1. VN in I41md: r2SCAN0 (remark: doubtful) calculated band gap E_g 1.26 eV; vs measured: VN (NaCl type, Fm-3m): band gap 0 eV (a metal, no gap)
2. tetragonal NbCo4Ti5 in P4/mmm, No. 123: PBEsol total magnetic moment per atom 0.08 Bohr magnetons per atom
3. BaSrHfS4 in Cmcm: PBEsol (remark: doubtful) reciprocal of the direction-averaged inverse hole effective mass 0.761 m0
4. hexagonal InAl3S4 in P63mc, No. 186: PBEsol+D3(BJ) volume 21.4 Å³ per atom
5. orthorhombic K3SbO4 in Imm2, No. 44: r²SCAN electron effective mass m* 0.51 m0
6. YPd2Sb in Fm-3m: MACE-MPA-0 (machine-learned potential) volume 19.7 Å³ per atom
7. hexagonal YCo2Mg3 in P6/mmm, No. 191: HSE06 calculated band gap E_g 0.00 eV
8. trigonal LaNiO6Cl in P312, No. 149: PBEsol (remark: not the ground state) volume 11.7 Å³ per atom
9. MgCu5S5Se in P3m1: SevenNet-l3i5 (machine-learned potential) bulk modulus K 82 GPa
10. NaVF3 in Imma: N12 highest spin moment of any atom 2.667 μB
11. Ba2SeH2 in I4/mmm, +1.6% uniaxial strain along [100]: PBEsol energy difference ΔE with respect to the unstrained lattice 1.207 meV atom⁻¹, axial stress under uniaxial loading (tensile positive) 1.121 GPa
12. trigonal W2TiMoS8 in P3m1, No. 156, +0.8% equibiaxial strain in (0001): r2SCAN+rVV10 volume 18.6 Å³ per atom
13. orthorhombic Hf2InSi2 in Immm, No. 71, at the lattice parameters of Hf2AlSi2: SCAN+rVV10 density of electronic states g(E) within roughly 0.2 eV on either side of the Fermi level 0.347 states/eV per atom
14. cubic CoPTe in P213, No. 198: CAM-B3LYP calculated band gap E_g 3.67 eV
15. tetragonal xenon difluoride (XeF2) in I4/mmm, No. 139, -0.75% uniaxial strain parallel to [001]: PET-MAD-S 1.6+D3(BJ) (machine-learned potential) volume 20.3 Å³ per atom
16. Heusler UNi2In, +3.6% (001) biaxial strain, out-of-plane dimension fixed: SevenNet-l3i5 (machine-learned potential) wavenumber of the lowest-lying optical phonon at the Brillouin zone centre (negative if imaginary) 38.03 cm⁻¹
17. PdCoSn in P4/nmm: r²SCAN (remark: doubtful: this method may have relaxed the cell to another structure than the given one) total magnetic moment per atom 0.65 Bohr magnetons per atom
18. trigonal Eu2H3Br in P-3m1, No. 164: PBEsol total magnetic moment per atom 2.33 Bohr magnetons per atom
19. chalcopyrite cadmium tin phosphide, +2% equibiaxial strain in (100): PBEsol volume 25.5 Å³ per atom
20. A15 Mo3Pt, +1% equibiaxial strain in (001): MEAM (force field) energy difference ΔE with respect to the unstrained lattice 5.662 meV atom⁻¹, direction-averaged in-plane stress σ_ip (positive for tension) 6.337 GPa
21. monoclinic HgSnAs in C2, No. 5: r²SCAN ΔH_f 0.11 eV/atom
22. MoFe3B4 in Cm: PBEsol ΔH_f -0.38 eV/atom
23. tetragonal Ti4RuAu in P4/mmm, No. 123: rMS-RPBEl density of electronic states g(E) within roughly 0.2 eV on either side of the Fermi level 0.556 states/eV per atom
24. cubic krypton (Kr) in Fm-3m, No. 225, under 4 GPa pressure: rVV10 electron effective mass m* 0.35 m0; vs measured: Kr (solid, Fm-3m) at ambient pressure: electron mass 0.5 m_e (from Wannier series of methyl iodide impurity, impurity absorption spectra)